Computed values

ScBiO₃ in Cc, monoclinic, P = 10 GPa by HSE06 => calculated minimum direct energy gap 3.696 eV
InScBrI₃ in P1, triclinic, keeping the AuScBrI₃ lattice by HSE06 => calculated minimum direct energy gap 2.007 eV
HfS2Br2 in C2/m by HSE06+D3 => calculated minimum direct energy gap 2.633 eV
BiAs₂PSe₂Te₄ in Pm, monoclinic by r²SCAN+rVV10 => calculated minimum direct energy gap 0.305 eV